Calculated properties

- trigonal GaAlN₂ (#156), (0001) biaxial strain, ε = +3%: GW (G0W0@PBE) calculated minimum direct energy gap 3.817 eV
- rhombohedral CdZnSeTe (#160), in the unit cell of HgZnSeTe: MS2 calculated minimum direct energy gap 0.212 eV
- half-Heusler TaFeSb (#216): DFT-r2SCAN calculated minimum direct energy gap 1.699 eV
- zinc-blende CdTe (#216), at 1.5 GPa: PBE0 calculated minimum direct energy gap 2.273 eV; vs experiment: CdTe (F-43m) at ambient pressure: band gap = 1.44 eV (298 K)